AlH2(N(CH3)2) adsorbate on the Al/Rh-terminated (110) surface of RhAl by detailed balance with unit sticking on optB88-vdW//rev-vdW-DF2 (remark: the same calculation in rev-vdW-DF2 missed its lab check on binding energies) -> log10 k_des (s⁻¹) at 200 °C -15.4, log10 k_des (s⁻¹) at 300 °C -9.9, log10 k_des (s⁻¹) at 400 °C -6.1
N2(ads) on Ni(111) by detailed balance with unit sticking on optB88-vdW//rev-vdW-DF2 (remark: the same calculation in rev-vdW-DF2 missed its lab check on binding energies) -> log10 k_des (s⁻¹) at 200 °C 10.0, log10 k_des (s⁻¹) at 300 °C 10.9, log10 k_des (s⁻¹) at 400 °C 11.4
MoOF(ads) on Mo(111) by detailed balance with unit sticking on optB88-vdW//rev-vdW-DF2 (remark: the same calculation in rev-vdW-DF2 missed its lab check on binding energies) -> log10 k_des (s⁻¹) at 200 °C -49.3, log10 k_des (s⁻¹) at 300 °C -37.5, log10 k_des (s⁻¹) at 400 °C -29.2
cyclo[C(C(CH2)(CH3))CHCHC(CH3)CHCH] adsorbed on Ru(10-15) by detailed balance with unit sticking on RPBE//rev-vdW-DF2 (remark: the same calculation in rev-vdW-DF2 missed its lab check on binding energies) -> log10 k_des (s⁻¹) at 200 °C 1.9, log10 k_des (s⁻¹) at 300 °C 5.0, log10 k_des (s⁻¹) at 400 °C 7.2
SiF4 on CsCl-structured RuSi(110), mixed Ru/Si termination by detailed balance with unit sticking on r2SCAN+rVV10//rev-vdW-DF2 (remark: the same calculation in rev-vdW-DF2 missed its lab check on binding energies) -> log10 k_des (s⁻¹) at 200 °C 12.4, log10 k_des (s⁻¹) at 300 °C 12.7, log10 k_des (s⁻¹) at 400 °C 12.9
Ni(EtCp)2 adsorbed on Al/Ni-terminated NiAl(110) by detailed balance with unit sticking on optB88-vdW//rev-vdW-DF2 (remark: the same calculation in rev-vdW-DF2 missed its lab check on binding energies) -> log10 k_des (s⁻¹) at 200 °C 7.5, log10 k_des (s⁻¹) at 300 °C 9.4, log10 k_des (s⁻¹) at 400 °C 10.7
SiHF3 adsorbed on Si-terminated PtSi(011) (axes b < a < c) by detailed balance with unit sticking on optB88-vdW//rev-vdW-DF2 (remark: the same calculation in rev-vdW-DF2 missed its lab check on binding energies) -> log10 k_des (s⁻¹) at 200 °C 12.5, log10 k_des (s⁻¹) at 300 °C 12.8, log10 k_des (s⁻¹) at 400 °C 13.0
CF2CO adsorbed on Ir(211) by detailed balance with unit sticking on RPBE//rev-vdW-DF2 (remark: the same calculation in rev-vdW-DF2 missed its lab check on binding energies) -> log10 k_des (s⁻¹) at 200 °C -2.9, log10 k_des (s⁻¹) at 300 °C 0.9, log10 k_des (s⁻¹) at 400 °C 3.6
SiF4 adsorbed on Si-terminated CoSi2(111) by detailed balance with unit sticking on optB88-vdW//rev-vdW-DF2 (remark: the same calculation in rev-vdW-DF2 missed its lab check on binding energies) -> log10 k_des (s⁻¹) at 200 °C 12.4, log10 k_des (s⁻¹) at 300 °C 12.7, log10 k_des (s⁻¹) at 400 °C 12.9
CH3CCH adsorbed on the Al/Sc termination of Al3Sc(111) by detailed balance with unit sticking on r2SCAN+rVV10//rev-vdW-DF2 (remark: the same calculation in rev-vdW-DF2 missed its lab check on binding energies) -> log10 k_des (s⁻¹) at 200 °C -7.5, log10 k_des (s⁻¹) at 300 °C -3.2, log10 k_des (s⁻¹) at 400 °C -0.3
SiCl3I surface species on an WSi2(112) slab (tetragonal, Si-terminated) by detailed balance with unit sticking on rev-vdW-DF2 (remark: this method missed its lab check on binding energies) -> log10 k_des (s⁻¹) at 200 °C 11.8, log10 k_des (s⁻¹) at 300 °C 12.5, log10 k_des (s⁻¹) at 400 °C 13.1
Ti(N(CH3)2)4 adsorbed on Al3Ti(110) terminated by a plane of Al atoms by detailed balance with unit sticking on rev-vdW-DF2 (remark: this method missed its lab check on binding energies) -> log10 k_des (s⁻¹) at 200 °C 7.8, log10 k_des (s⁻¹) at 300 °C 10.5, log10 k_des (s⁻¹) at 400 °C 12.3
Si3H8 on the Mo/Si-terminated (110) surface of tetragonal MoSi2 by detailed balance with unit sticking on optB88-vdW//rev-vdW-DF2 (remark: the same calculation in rev-vdW-DF2 missed its lab check on binding energies; an adsorbate has partly split) -> log10 k_des (s⁻¹) at 200 °C -11.1, log10 k_des (s⁻¹) at 300 °C -5.8, log10 k_des (s⁻¹) at 400 °C -2.1
atomic F adsorbed on N-terminated ε-TaN(10-11) by detailed balance with unit sticking on RPBE//rev-vdW-DF2 (remark: the same calculation in rev-vdW-DF2 missed its lab check on binding energies) -> log10 k_des (s⁻¹) at 200 °C -47.2, log10 k_des (s⁻¹) at 300 °C -36.5, log10 k_des (s⁻¹) at 400 °C -28.9
cyclo[CH2CH2CH2CHCH] adsorbed on Si-terminated C54-TiSi2(111) by detailed balance with unit sticking on r2SCAN+rVV10//rev-vdW-DF2 (remark: the same calculation in rev-vdW-DF2 missed its lab check on binding energies) -> log10 k_des (s⁻¹) at 200 °C 9.3, log10 k_des (s⁻¹) at 300 °C 10.8, log10 k_des (s⁻¹) at 400 °C 11.8
CpAl(N(CH3)2)2 on Al/Ir-terminated IrAl(110) by detailed balance with unit sticking on r2SCAN+rVV10//rev-vdW-DF2 (remark: the same calculation in rev-vdW-DF2 missed its lab check on binding energies) -> log10 k_des (s⁻¹) at 200 °C -22.9, log10 k_des (s⁻¹) at 300 °C -15.2, log10 k_des (s⁻¹) at 400 °C -9.8
H2O2 adsorbed on Cu(111) by detailed balance with unit sticking on r2SCAN+rVV10//rev-vdW-DF2 (remark: the same calculation in rev-vdW-DF2 missed its lab check on binding energies) -> log10 k_des (s⁻¹) at 200 °C 9.7, log10 k_des (s⁻¹) at 300 °C 10.6, log10 k_des (s⁻¹) at 400 °C 11.2
CO/Al3Ta(110) (Al-terminated) by detailed balance with unit sticking on RPBE//rev-vdW-DF2 (remark: the same calculation in rev-vdW-DF2 missed its lab check on binding energies) -> log10 k_des (s⁻¹) at 200 °C 11.1, log10 k_des (s⁻¹) at 300 °C 11.9, log10 k_des (s⁻¹) at 400 °C 12.4
cyclo[CH2CH2CH2CHCH] adsorbed on Sc/Si-terminated ScSi(010) (axes c < a < b) by detailed balance with unit sticking on optB88-vdW//rev-vdW-DF2 (remark: the same calculation in rev-vdW-DF2 missed its lab check on binding energies; the program warned about an electronic state) -> log10 k_des (s⁻¹) at 200 °C 7.1, log10 k_des (s⁻¹) at 300 °C 8.9, log10 k_des (s⁻¹) at 400 °C 10.0
AlF3 adsorbed on Rh(211) by detailed balance with unit sticking on r2SCAN+rVV10//rev-vdW-DF2 (remark: the same calculation in rev-vdW-DF2 missed its lab check on binding energies; the slab's lower magnetic state isn't used) -> log10 k_des (s⁻¹) at 200 °C -7.1, log10 k_des (s⁻¹) at 300 °C -3.1, log10 k_des (s⁻¹) at 400 °C -0.4
CH3CN adsorbed on the Ni/Si termination of NiSi(111) by detailed balance with unit sticking on optB88-vdW//rev-vdW-DF2 (remark: the same calculation in rev-vdW-DF2 missed its lab check on binding energies) -> log10 k_des (s⁻¹) at 200 °C -1.0, log10 k_des (s⁻¹) at 300 °C 2.3, log10 k_des (s⁻¹) at 400 °C 4.5
Al(N(CH3)2)F2 on the Al-terminated γ-TiAl(110) surface by detailed balance with unit sticking on RPBE//rev-vdW-DF2 (remark: the same calculation in rev-vdW-DF2 missed its lab check on binding energies) -> log10 k_des (s⁻¹) at 200 °C 1.9, log10 k_des (s⁻¹) at 300 °C 4.7, log10 k_des (s⁻¹) at 400 °C 6.7
N2H4 adsorbed on the Hf/N termination of HfN(100) by detailed balance with unit sticking on optB88-vdW//rev-vdW-DF2 (remark: the same calculation in rev-vdW-DF2 missed its lab check on binding energies; the program warned about an electronic state) -> log10 k_des (s⁻¹) at 200 °C 2.0, log10 k_des (s⁻¹) at 300 °C 4.6, log10 k_des (s⁻¹) at 400 °C 6.4
surface-bound HI on (210)-oriented HfSi (silicon termination, axial lengths b < c < a) by detailed balance with unit sticking on rev-vdW-DF2 (remark: this method missed its lab check on binding energies) -> log10 k_des (s⁻¹) at 200 °C 7.6, log10 k_des (s⁻¹) at 300 °C 8.8, log10 k_des (s⁻¹) at 400 °C 9.6
SiI3OCH3 adsorbed on Si-terminated TaSi2(10-12) by detailed balance with unit sticking on rev-vdW-DF2 (remark: this method missed its lab check on binding energies) -> log10 k_des (s⁻¹) at 200 °C 11.3, log10 k_des (s⁻¹) at 300 °C 12.4, log10 k_des (s⁻¹) at 400 °C 13.2
SiCl2 adsorbed on Co/Si-terminated CoSi(100) by detailed balance with unit sticking on RPBE//rev-vdW-DF2 (remark: the same calculation in rev-vdW-DF2 missed its lab check on binding energies) -> log10 k_des (s⁻¹) at 200 °C 1.5, log10 k_des (s⁻¹) at 300 °C 4.1, log10 k_des (s⁻¹) at 400 °C 6.0
CO2 on MnP-type RhSi(011), Si-terminated, in the b < a < c axis setting by detailed balance with unit sticking on r2SCAN+rVV10//rev-vdW-DF2 (remark: the same calculation in rev-vdW-DF2 missed its lab check on binding energies) -> log10 k_des (s⁻¹) at 200 °C 6.8, log10 k_des (s⁻¹) at 300 °C 8.4, log10 k_des (s⁻¹) at 400 °C 9.5
HN(CH3)2 adsorbed on the Al/Co termination of CoAl(110) by detailed balance with unit sticking on optB88-vdW//rev-vdW-DF2 (remark: the same calculation in rev-vdW-DF2 missed its lab check on binding energies) -> log10 k_des (s⁻¹) at 200 °C 6.6, log10 k_des (s⁻¹) at 300 °C 8.4, log10 k_des (s⁻¹) at 400 °C 9.6
Al(N(CH3)2)2Cp adsorbed on Al-terminated θ-CuAl2(001) by detailed balance with unit sticking on optB88-vdW//rev-vdW-DF2 (remark: the same calculation in rev-vdW-DF2 missed its lab check on binding energies) -> log10 k_des (s⁻¹) at 200 °C -7.7, log10 k_des (s⁻¹) at 300 °C -2.8, log10 k_des (s⁻¹) at 400 °C 0.6
atomic Cl adsorbed on Si-terminated IrSi(011) (axes b < a < c) by detailed balance with unit sticking on r2SCAN+rVV10//rev-vdW-DF2 (remark: the same calculation in rev-vdW-DF2 missed its lab check on binding energies) -> log10 k_des (s⁻¹) at 200 °C -25.9, log10 k_des (s⁻¹) at 300 °C -18.9, log10 k_des (s⁻¹) at 400 °C -14.0
WCl6 adsorbed on W(110) by detailed balance with unit sticking on r2SCAN+rVV10//rev-vdW-DF2 (remark: the same calculation in rev-vdW-DF2 missed its lab check on binding energies; some starts fell apart, so it may be short-lived) -> log10 k_des (s⁻¹) at 200 °C -24.0, log10 k_des (s⁻¹) at 300 °C -17.1, log10 k_des (s⁻¹) at 400 °C -12.3
MoCl5/Mo5Si3(110) (Si-terminated) by detailed balance with unit sticking on RPBE//rev-vdW-DF2 (remark: the same calculation in rev-vdW-DF2 missed its lab check on binding energies) -> log10 k_des (s⁻¹) at 200 °C -0.6, log10 k_des (s⁻¹) at 300 °C 2.8, log10 k_des (s⁻¹) at 400 °C 5.2